Relaxed structures from a DFT study of these cases:
- C on O's site with added H near the interface of amorphous HfO2 on amorphous InGaZnO4
- C on O's site near the interface of amorphous HfO2 on amorphous InGaZnO4

They can include metastable forms and reference structures, such as a clean host or a free molecule. Learned potentials proposed many of the starting structures, and made any amorphous part.

A periodic cell (CGa20HHf40In20O159Zn20, charge +1), relaxed in r2SCAN:
261
Lattice="11 0 0 0 11 0 0 0 26.3517" pbc="T T T"
O 7.839 1.02 0.052
O 6.082 8.363 0.131
In 1.81 9.322 0.183
O 4.521 5.648 0.407
O 5.194 0.045 0.463
Ga 0.982 4.391 0.706
In 9.465 2.228 0.82
O 3.455 8.196 0.766
O 10.483 5.656 0.899
Zn 5.292 2.002 0.983
O 0.325 8.014 1.082
O 7.644 9.759 1.549
O 7.272 5.506 1.715
Zn 7.098 7.638 1.711
In 1.949 1.077 1.835
In 9.73 9.637 1.832
O 0.774 10.367 1.773
O 1.976 5.486 1.943
In 4.817 9.558 1.852
O 0.984 2.969 2.035
Zn 7.288 0.598 2.063
O 3.739 2.113 2.186
Ga 9.081 5.534 2.244
In 3.849 6.487 2.187
O 6.673 2.451 2.347
Ga 0.677 6.763 2.381
O 8.94 7.503 2.351
O 9.282 0.893 2.555
O 9.282 3.656 2.607
Zn 6.254 4.262 2.831
O 5.429 7.774 2.849
Zn 2.945 3.704 2.904
O 3.164 10.429 2.882
O 4.542 4.787 3.411
O 1.734 7.9 3.394
O 5.863 10.862 3.382
O 10.543 5.859 3.567
Ga 1.425 9.807 3.57
Zn 4.238 0.915 3.725
Zn 8.114 2.558 3.828
In 0.169 3.854 3.801
O 10.383 9.508 3.891
O 1.23 0.764 4.09
In 10.168 0.564 4.523
O 2.054 4.024 4.624
O 7.697 6.095 4.593
In 9.341 7.585 4.573
Ga 6.919 10.435 4.805
O 3.721 6.802 4.862
In 5.859 7.399 4.886
O 7.512 8.755 4.956
O 6.804 3.357 5.083
O 8.166 0.815 5.187
O 10.181 2.744 5.217
Ga 2.213 7.689 5.201
O 3.768 1.771 5.383
In 3.767 4.797 5.499
O 1.885 9.479 5.482
Ga 7.269 4.918 5.918
Zn 5.465 2.202 6.043
In 2.047 0.696 6.092
O 6.008 0.148 6.274
O 5.625 5.672 6.329
O 1.076 6.703 6.312
C 10.675 7.313 6.386
O 10.877 0.035 6.493
O 4.993 8.493 6.58
Zn 0.083 9.17 6.628
Ga 10.625 2.973 6.974
Ga 7.717 0.996 7.067
Ga 4.882 10.123 7.344
O 8.218 5.118 7.548
O 1.061 1.966 7.626
O 3.368 4.609 7.563
Ga 9.872 6.077 7.618
O 6.447 2.268 7.719
Zn 5.119 6.994 7.704
O 3.173 10.764 7.675
O 9.143 2.181 7.794
O 10.943 4.563 7.796
Zn 1.673 5.298 7.994
O 8.458 10.569 8.008
H 7.543 6.59 8.225
In 10.355 0.42 8.516
O 7.004 7.294 8.65
O 0.61 9.546 8.794
In 7.767 3.478 8.944
O 5.709 10.405 8.962
Zn 1.98 2.276 9.231
Ga 2.383 10.059 9.211
Ga 4.17 4.534 9.317
O 4.437 6.46 9.348
In 7.494 9.263 9.264
Zn 5.463 1.375 9.407
O 10.149 6.71 9.406
O 3.897 2.686 9.558
O 6.055 4.513 10.017
Ga 10.843 8.371 10.045
O 3.561 8.889 9.986
O 2.314 5.382 10.08
O 2.114 0.475 10.298
O 7.118 1.969 10.291
O 10.052 0.963 10.457
Ga 3.046 7.133 10.601
O 9.21 9.095 10.571
O 8.888 3.986 10.687
In 6.225 6.589 10.659
Ga 9.572 5.695 10.837
O 1.301 2.741 10.997
O 6.396 8.738 11.014
O 1.313 7.899 11.081
Ga 4.835 9.812 11.093
O 5.004 0.631 11.252
In 8.254 0.674 11.394
Zn 0.625 0.613 11.601
In 3.379 1.839 11.592
O 8.12 6.489 11.621
Zn 6.789 3.392 11.713
Ga 1.657 4.408 11.65
O 10.951 5.192 11.932
O 4.44 6.747 11.923
O 3.464 3.931 12.119
In 9.836 3.223 12.494
In 8.579 8.472 12.562
O 0.19 9.927 12.553
O 4.195 9.412 12.79
O 7.896 2.174 12.915
Ga 4.411 5.221 12.926
Ga 1.002 8.318 12.975
O 7.95 10.49 13.016
O 6.161 4.57 13.143
O 10.747 1.543 13.222
O 2.598 1 13.318
O 1.97 6.684 13.44
O 10.342 7.47 13.374
Zn 5.508 8.315 13.537
O 1.149 3.91 13.608
Zn 7.734 5.822 13.767
O 7.197 7.655 13.847
O 9.347 4.608 14.01
Zn 10.282 10.711 13.998
Hf 0.193 5.716 14.152
Zn 3.241 10.318 14.164
Hf 1.408 2.118 14.486
Hf 7.386 0.961 14.635
O 4.223 5.502 14.747
O 1.815 8.857 14.725
O 5.626 2.254 15.061
Hf 2.961 7.139 15.265
O 4.685 8.215 15.338
Hf 5.653 4.23 15.413
O 8.943 10.872 15.381
O 0.645 0.31 15.521
O 8.395 2.349 15.737
O 7.32 5.213 15.71
O 6.059 10.82 15.723
O 2.858 2.615 15.85
O 1.623 5.662 15.827
O 0.054 2.786 15.932
O 10.174 6.009 15.934
O 3.314 10.736 16.06
Hf 9.177 4.254 16.219
Hf 4.507 1.255 16.527
Hf 9.97 1.15 16.581
Hf 1.293 9.734 16.727
Hf 5.836 9.028 16.789
O 7.515 8.04 16.93
O 2.39 7.853 17.13
O 10.797 8.254 17.136
O 5.355 4.253 17.334
Hf 1.76 3.346 17.496
Hf 0.593 6.408 17.459
O 10.883 4.332 17.657
O 10.475 10.6 17.826
O 5.088 7.395 17.912
O 5.844 1.454 18.028
O 8.303 4.602 17.983
Hf 6.758 6.102 18.141
Hf 9.038 8.746 18.145
O 9.33 1.983 18.312
O 3.462 2.26 18.263
O 2.242 10.252 18.358
O 5.097 9.913 18.523
O 2.115 5.137 18.553
O 7.959 10.399 18.559
O 1.019 1.977 18.674
Hf 3.546 8.486 19.013
Hf 5.216 3.199 19.145
O 8.126 7.169 19.195
Hf 9.836 3.784 19.322
O 10.597 6.11 19.331
Hf 9.671 0.423 19.648
Hf 6.313 0.242 19.747
Hf 2.557 0.829 19.681
O 5.848 5.274 19.689
O 1.671 7.757 19.684
O 9.988 8.907 19.979
O 6.846 2.483 20.148
O 4.558 1.26 20.37
Hf 1.403 5.757 20.384
O 0.511 0.162 20.615
O 8.655 4.78 20.571
O 3.002 9.909 20.612
O 0.444 4.022 20.728
O 4.277 7.583 20.657
O 9.681 2.206 20.783
O 4.159 3.822 20.775
O 8.114 0.165 20.922
Hf 9.28 6.703 20.918
Hf 0.803 9.11 21.045
O 2.276 1.983 21.378
O 5.989 9.917 21.44
Hf 4.702 5.701 21.571
Hf 7.539 3.515 21.722
O 0.191 7.021 21.756
O 7.905 7.835 21.844
Hf 0.388 2.229 21.868
O 2.575 5.917 21.993
Hf 4.189 9.205 22.247
Hf 4.13 2.317 22.3
O 6.547 5.2 22.264
Hf 7.903 9.784 22.397
O 2.104 8.675 22.602
O 10.079 9.552 22.568
O 4.03 0.192 22.836
O 6.163 2.382 22.85
O 9.004 5.689 22.884
O 5.103 7.395 23.104
O 4.193 4.277 23.189
O 8.681 2.944 23.294
O 0.628 0.817 23.445
O 0.393 3.398 23.519
Hf 7.289 6.722 23.541
Hf 1.575 6.949 23.458
O 8.525 0.124 24
O 7.292 8.74 24.128
O 3.267 2.115 24.262
Hf 9.711 4.436 24.364
Hf 10.405 10.438 24.364
O 6.131 0.26 24.54
Hf 7.28 1.985 24.582
O 0.126 6.034 24.604
O 3.932 9.249 24.58
O 2.99 6.326 24.73
O 5.944 5.807 24.839
Hf 4.138 0.241 24.853
O 0.631 8.648 24.867
Hf 1.208 2.091 24.988
Hf 4.08 4.308 25.151
O 8.53 6.316 25.297
Hf 4.63 7.395 25.314
O 5.59 2.963 25.665
O 8.274 3.578 25.683
Hf 7.259 9.999 25.795
O 10.772 0.871 25.892
Hf 10.204 7.306 25.866
O 9.321 9.266 25.92
O 10.804 3.401 25.959
O 2.328 3.684 25.992
O 2.392 0.402 26.089
Zn 6.997 4.98 26.235

A periodic cell (CGa20HHf40In20O159Zn20, charge +2, net moment 1 μB), relaxed in r2SCAN:
261
Lattice="11 0 0 0 11 0 0 0 26.3517" pbc="T T T"
O 7.843 1.045 0.059
O 6.03 8.402 0.161
In 1.784 9.339 0.165
O 4.521 5.619 0.401
O 5.163 0.119 0.468
Ga 0.936 4.359 0.694
O 3.428 8.219 0.724
In 9.492 2.217 0.811
O 10.453 5.651 0.915
Zn 5.244 2.064 0.989
O 0.285 8.015 1.152
O 7.623 9.785 1.551
Zn 7 7.613 1.686
In 1.935 1.099 1.824
O 7.168 5.482 1.783
In 4.803 9.598 1.814
In 9.715 9.655 1.814
O 0.799 10.352 1.8
O 1.918 5.435 1.925
Zn 7.254 0.649 2.009
O 0.851 2.921 2.008
In 3.776 6.518 2.085
O 3.684 2.205 2.206
Ga 9.013 5.527 2.16
O 6.615 2.501 2.363
Ga 0.663 6.743 2.414
O 8.812 7.469 2.359
O 9.29 0.87 2.543
O 9.236 3.68 2.615
Zn 2.927 3.808 2.92
O 5.295 7.806 2.89
O 3.192 10.462 2.895
Zn 6.13 4.277 3
O 1.992 7.746 3.348
O 5.822 10.949 3.339
Ga 1.506 9.762 3.546
O 4.437 4.968 3.555
O 10.451 5.933 3.602
Zn 4.229 1.019 3.725
Zn 8.079 2.571 3.815
In 0.082 3.876 3.77
O 10.438 9.415 3.874
O 1.276 0.711 4.102
In 10.2 0.558 4.48
In 9.193 7.635 4.5
O 1.944 4.102 4.574
Ga 6.913 10.548 4.728
O 7.5 8.87 4.758
In 5.808 7.55 4.88
O 6.76 3.44 5.003
O 7.441 6.24 5.021
O 8.191 0.865 5.153
O 10.232 2.702 5.213
Ga 2.291 7.573 5.187
O 3.772 1.941 5.4
O 1.902 9.355 5.431
O 3.795 6.691 5.649
In 3.587 4.54 5.71
In 2.086 0.664 6.078
Zn 5.532 2.208 6.066
O 0.9 6.641 6.054
O 6 0.181 6.221
Ga 7.085 4.843 6.151
C 10.699 7.201 6.343
Zn 0.076 9.125 6.444
O 10.894 10.977 6.422
O 5.306 8.502 6.672
Ga 10.725 2.896 6.961
O 5.424 4.942 7.001
Ga 7.813 0.95 7.058
Ga 4.957 10.138 7.345
O 1.12 1.843 7.626
O 8.28 5.028 7.587
Ga 9.912 5.966 7.644
Zn 4.83 6.934 7.595
O 3.202 10.651 7.594
O 6.596 2.243 7.684
O 3.043 4.237 7.717
O 9.258 2.085 7.783
O 10.99 4.478 7.817
O 8.521 10.473 7.934
H 7.534 6.54 8.23
In 10.441 0.323 8.487
O 6.984 7.244 8.625
Zn 1.589 4.904 8.72
O 0.648 9.421 8.675
Ga 4.617 4.353 8.846
O 5.779 10.398 8.948
In 7.944 3.374 8.969
Zn 2.243 2.215 9.121
In 7.522 9.198 9.225
Ga 2.416 9.953 9.174
O 4.357 6.246 9.271
O 10.212 6.656 9.399
Zn 5.603 1.293 9.461
O 4.146 2.617 9.502
O 6.243 4.454 9.939
O 3.657 8.791 9.889
Ga 10.882 8.347 10.04
O 2.202 0.411 10.212
O 7.251 1.877 10.295
O 10.177 0.895 10.413
O 2.096 5.53 10.395
O 9.242 9.068 10.532
In 6.232 6.532 10.565
Ga 3.075 7.096 10.628
O 8.959 3.935 10.722
O 1.486 2.739 10.881
Ga 9.595 5.668 10.865
O 6.424 8.694 10.986
O 1.377 8.053 11.076
Ga 4.861 9.758 11.084
O 5.066 0.567 11.297
In 8.422 0.626 11.415
Zn 0.746 0.613 11.588
In 3.469 1.826 11.564
O 8.121 6.469 11.579
Zn 6.854 3.35 11.686
Ga 1.684 4.332 11.792
O 4.511 6.703 11.88
O 10.912 5.129 12.009
O 3.499 3.842 12.236
In 8.563 8.432 12.526
In 9.807 3.236 12.595
O 0.209 9.96 12.565
O 4.147 9.328 12.744
O 7.916 2.135 12.922
Ga 4.479 5.178 12.892
Ga 1.009 8.347 12.968
O 8.044 10.459 13.028
O 6.22 4.53 13.128
O 2.578 0.964 13.248
O 10.769 1.545 13.186
O 10.349 7.472 13.342
O 1.962 6.69 13.434
Zn 5.481 8.245 13.501
O 1.149 3.89 13.645
Zn 7.716 5.82 13.786
O 7.187 7.643 13.834
Zn 10.242 10.714 13.977
O 9.318 4.631 14.069
Zn 3.25 10.296 14.127
Hf 0.188 5.736 14.16
Hf 1.435 2.067 14.488
Hf 7.399 0.967 14.65
O 4.259 5.519 14.708
O 1.817 8.852 14.726
O 5.643 2.252 15.068
Hf 2.967 7.129 15.247
O 4.683 8.222 15.317
Hf 5.651 4.231 15.417
O 8.948 10.886 15.408
O 0.648 0.309 15.518
O 8.409 2.365 15.74
O 6.064 10.821 15.721
O 2.876 2.606 15.834
O 7.3 5.236 15.755
O 1.632 5.66 15.826
O 0.079 2.784 15.926
O 10.181 6.031 15.947
O 3.318 10.742 16.02
Hf 9.18 4.268 16.236
Hf 4.514 1.25 16.52
Hf 9.987 1.161 16.591
Hf 1.304 9.732 16.711
Hf 5.837 9.027 16.766
O 7.525 8.059 16.921
O 2.402 7.853 17.122
O 10.809 8.267 17.14
O 5.326 4.25 17.33
Hf 1.762 3.349 17.476
Hf 0.606 6.418 17.458
O 10.884 4.336 17.651
O 10.476 10.609 17.841
O 5.091 7.397 17.897
O 5.851 1.458 18.029
O 8.303 4.608 18.001
Hf 6.763 6.108 18.123
Hf 9.045 8.76 18.138
O 9.333 2.001 18.317
O 3.461 2.256 18.253
O 2.261 10.259 18.339
O 2.119 5.135 18.547
O 5.101 9.916 18.509
O 7.968 10.411 18.575
O 1.02 1.982 18.663
Hf 3.551 8.488 18.991
Hf 5.213 3.202 19.135
O 8.125 7.177 19.184
Hf 9.839 3.806 19.325
O 10.604 6.103 19.331
Hf 9.659 0.445 19.648
Hf 6.311 0.247 19.737
Hf 2.55 0.836 19.666
O 5.852 5.277 19.679
O 1.674 7.757 19.673
O 9.99 8.867 19.988
O 6.839 2.487 20.154
O 4.553 1.265 20.364
Hf 1.411 5.754 20.373
O 0.497 0.163 20.61
O 8.661 4.799 20.582
O 4.281 7.594 20.646
O 2.983 9.91 20.607
O 0.454 4.022 20.727
O 9.665 2.228 20.792
O 4.152 3.831 20.761
O 8.109 0.17 20.936
Hf 9.281 6.734 20.902
Hf 0.81 9.11 21.029
O 2.271 1.982 21.376
O 5.98 9.925 21.443
Hf 4.714 5.709 21.547
Hf 7.546 3.52 21.713
O 0.197 7.019 21.757
Hf 0.384 2.241 21.86
O 7.896 7.846 21.853
O 2.583 5.924 21.986
Hf 4.179 9.217 22.228
Hf 4.129 2.324 22.278
O 6.55 5.207 22.267
Hf 7.883 9.791 22.401
O 2.092 8.679 22.61
O 10.059 9.551 22.578
O 4.021 0.211 22.828
O 6.161 2.399 22.861
O 9.012 5.707 22.89
O 5.086 7.401 23.095
O 4.189 4.286 23.169
O 8.677 2.953 23.305
O 0.619 0.816 23.443
Hf 1.569 6.942 23.435
O 0.39 3.403 23.514
Hf 7.301 6.721 23.547
O 8.511 0.123 24.024
O 7.262 8.745 24.15
O 3.273 2.142 24.269
Hf 9.687 4.46 24.368
Hf 10.398 10.439 24.352
O 6.123 0.289 24.556
Hf 7.277 2.015 24.581
O 0.142 6.033 24.627
O 3.94 9.267 24.559
O 2.993 6.32 24.731
Hf 4.131 0.258 24.839
O 5.956 5.841 24.852
O 0.619 8.653 24.883
Hf 1.195 2.093 24.97
Hf 4.024 4.312 25.117
O 8.546 6.345 25.3
Hf 4.631 7.412 25.256
O 5.592 3.038 25.689
O 8.25 3.612 25.696
Hf 7.263 10.018 25.789
O 10.783 0.862 25.907
O 10.774 3.399 25.931
Hf 10.203 7.307 25.87
O 9.32 9.275 25.939
O 2.3 3.671 26
O 2.39 0.409 26.093
Zn 6.825 4.865 26.303

A periodic cell (CGa20HHf40In20O159Zn20, charge -1), relaxed in r2SCAN:
261
Lattice="11 0 0 0 11 0 0 0 26.3517" pbc="T T T"
O 7.873 1.066 0.053
O 6.061 8.419 0.1
In 1.726 9.335 0.224
O 4.381 5.724 0.415
O 5.167 0.116 0.464
O 3.44 8.288 0.643
Ga 0.87 4.358 0.707
In 9.528 2.197 0.895
O 10.368 5.615 0.857
Zn 5.233 2.065 1.009
O 0.211 7.975 1.107
O 7.632 9.807 1.528
O 7.201 5.489 1.647
Zn 6.992 7.559 1.628
In 4.814 9.601 1.825
O 0.738 10.34 1.785
In 1.877 1.064 1.923
In 9.702 9.594 1.851
O 0.731 2.858 1.962
O 1.852 5.383 1.964
Zn 7.254 0.641 2.06
O 3.649 2.176 2.196
Ga 9.002 5.538 2.232
In 3.635 6.622 2.182
O 6.623 2.495 2.34
O 8.803 7.494 2.357
Ga 0.659 6.787 2.466
O 9.213 3.681 2.627
O 9.235 0.904 2.65
O 5.331 7.775 2.762
O 3.171 10.453 2.847
Zn 2.984 3.812 2.9
Zn 6.26 4.307 2.947
O 1.99 7.852 3.108
O 5.83 10.919 3.375
O 4.524 4.928 3.467
O 10.479 5.905 3.601
Ga 1.541 9.625 3.594
Zn 4.194 0.953 3.726
Zn 8.131 2.468 3.842
In 0.103 3.842 3.784
O 10.429 9.37 3.856
O 1.228 0.661 4.087
O 7.555 5.896 4.424
In 9.13 7.601 4.534
In 10.191 0.412 4.596
O 2.002 4.01 4.571
In 5.747 7.158 4.732
Ga 6.803 10.384 4.821
O 7.212 8.65 4.869
O 3.632 6.827 4.983
O 6.773 3.233 5.068
O 8.161 0.652 5.231
O 10.182 2.662 5.201
O 3.724 1.746 5.408
O 2.029 9.433 5.465
In 3.632 4.814 5.581
Ga 7.257 4.807 5.89
In 2.008 0.644 6.109
Zn 5.419 2.154 6.081
Ga 2.984 8.024 6.176
O 5.959 0.082 6.324
O 5.625 5.597 6.333
O 10.98 10.842 6.498
C 9.731 7.722 6.569
O 4.759 8.474 6.724
Zn 0.347 8.817 6.728
H 8.894 8.319 6.949
Ga 10.62 3.064 6.956
Ga 7.729 0.971 7.081
O 0.061 4.769 7.447
O 8.314 4.841 7.402
O 1.907 7.458 7.529
Ga 4.874 10.141 7.484
O 1.002 1.964 7.638
O 3.259 4.478 7.603
Ga 9.743 6.116 7.565
O 6.443 2.218 7.726
Zn 5.528 6.959 7.735
O 3.145 10.739 7.722
O 9.183 2.156 7.769
Zn 1.717 5.618 8.111
O 8.441 10.605 8.096
In 10.394 0.397 8.454
O 7.153 7.267 8.72
In 7.785 3.455 8.921
O 0.594 9.574 8.862
O 5.742 10.398 9.063
Zn 2.02 2.279 9.193
Ga 4.182 4.522 9.279
O 4.495 6.426 9.274
In 7.559 9.181 9.277
Ga 2.375 9.991 9.262
Zn 5.496 1.38 9.448
O 10.281 6.612 9.387
O 3.931 2.663 9.577
O 6.082 4.465 10.03
Ga 10.896 8.295 10.019
O 3.645 8.898 10.011
O 2.398 5.37 10.145
O 2.175 0.459 10.313
O 7.168 1.954 10.285
O 10.086 0.942 10.429
Ga 3.139 7.132 10.531
O 8.964 3.956 10.638
In 6.313 6.582 10.568
O 9.282 9.017 10.598
Ga 9.617 5.672 10.812
O 1.339 2.736 10.986
O 1.389 7.896 11.065
O 6.494 8.772 11.123
Ga 4.917 9.833 11.105
O 5.08 0.656 11.332
In 8.295 0.639 11.358
Zn 0.648 0.598 11.559
In 3.404 1.819 11.59
O 8.163 6.419 11.648
Zn 6.788 3.356 11.697
Ga 1.708 4.393 11.666
O 10.987 5.175 11.938
O 4.538 6.738 11.892
O 3.498 3.892 12.177
In 9.862 3.208 12.457
In 8.573 8.433 12.539
O 0.296 9.952 12.582
O 4.221 9.399 12.785
O 7.921 2.153 12.9
Ga 4.468 5.215 12.89
Ga 1.051 8.315 12.945
O 8.106 10.496 13.036
O 10.779 1.546 13.218
O 6.196 4.525 13.159
O 2.663 1.005 13.35
O 2.006 6.684 13.447
O 10.387 7.471 13.356
Zn 5.517 8.235 13.472
O 1.189 3.911 13.618
Zn 7.763 5.793 13.718
O 7.22 7.629 13.863
Zn 10.25 10.706 13.947
O 9.383 4.587 14.001
Hf 0.22 5.715 14.13
Zn 3.28 10.303 14.157
Hf 1.435 2.109 14.467
Hf 7.428 0.971 14.628
O 4.258 5.51 14.721
O 1.847 8.847 14.741
O 5.661 2.256 15.068
Hf 2.986 7.129 15.262
O 4.708 8.207 15.316
Hf 5.676 4.236 15.394
O 8.971 10.88 15.404
O 0.677 0.314 15.528
O 8.435 2.356 15.725
O 7.344 5.209 15.69
O 6.092 10.829 15.717
O 2.885 2.612 15.85
O 1.648 5.651 15.834
O 0.098 2.794 15.937
O 10.197 6.018 15.915
O 3.361 10.721 16.062
Hf 9.195 4.265 16.197
Hf 4.524 1.263 16.518
Hf 10.011 1.155 16.577
Hf 1.313 9.733 16.708
Hf 5.838 9.039 16.76
O 7.519 8.055 16.918
O 2.405 7.85 17.136
O 10.806 8.264 17.125
O 5.378 4.274 17.329
Hf 0.601 6.416 17.444
Hf 1.767 3.356 17.473
O 10.887 4.342 17.654
O 10.481 10.604 17.828
O 5.093 7.404 17.903
O 5.853 1.471 18.029
O 8.31 4.611 17.964
Hf 6.751 6.106 18.131
Hf 9.041 8.76 18.129
O 9.333 1.983 18.302
O 3.47 2.28 18.262
O 2.252 10.266 18.346
O 5.106 9.922 18.513
O 1.027 1.981 18.65
O 2.116 5.147 18.552
O 7.96 10.406 18.556
Hf 3.549 8.501 19.001
Hf 5.218 3.218 19.145
O 8.121 7.183 19.185
Hf 9.829 3.784 19.304
O 10.591 6.134 19.315
Hf 9.669 0.424 19.642
Hf 6.31 0.253 19.739
Hf 2.559 0.845 19.674
O 5.846 5.293 19.686
O 1.666 7.777 19.68
O 9.978 8.934 19.969
O 6.845 2.507 20.156
O 4.561 1.276 20.364
Hf 1.389 5.771 20.369
O 8.638 4.784 20.537
O 0.515 0.171 20.603
O 4.266 7.597 20.644
O 3 9.929 20.605
O 0.43 4.038 20.716
O 9.691 2.208 20.765
O 4.162 3.837 20.777
O 8.105 0.179 20.918
Hf 9.262 6.7 20.905
Hf 0.797 9.126 21.029
O 2.272 2.002 21.371
O 5.984 9.927 21.432
Hf 4.679 5.726 21.578
Hf 7.535 3.544 21.73
O 0.166 7.033 21.743
O 7.904 7.837 21.844
Hf 0.384 2.244 21.87
O 2.554 5.941 21.978
Hf 4.185 9.234 22.247
Hf 4.125 2.341 22.312
O 6.519 5.21 22.271
Hf 7.902 9.786 22.388
O 2.082 8.698 22.592
O 10.067 9.563 22.557
O 4.03 0.234 22.828
O 8.966 5.658 22.849
O 6.157 2.425 22.865
O 5.092 7.394 23.075
O 4.156 4.3 23.197
O 8.704 2.913 23.258
O 0.613 0.82 23.438
Hf 1.536 6.973 23.445
O 0.402 3.407 23.507
Hf 7.255 6.734 23.549
O 8.511 0.129 24
O 7.254 8.772 24.105
O 3.26 2.134 24.276
Hf 9.688 4.435 24.344
Hf 10.393 10.432 24.366
O 3.968 9.277 24.493
O 6.117 0.316 24.563
Hf 7.303 2.006 24.579
O 0.102 6.03 24.587
O 2.96 6.351 24.687
Hf 4.117 0.255 24.862
O 5.898 5.849 24.868
O 0.611 8.641 24.868
Hf 1.196 2.071 24.998
Hf 3.999 4.361 25.165
O 8.494 6.361 25.24
Hf 4.593 7.432 25.309
O 8.235 3.617 25.612
O 5.564 3.074 25.714
Hf 7.267 10.034 25.786
O 10.769 0.831 25.892
O 10.743 3.36 25.908
Hf 10.161 7.286 25.852
O 9.296 9.262 25.894
O 2.257 3.701 25.995
O 2.372 0.409 26.084
Zn 6.848 4.846 26.236
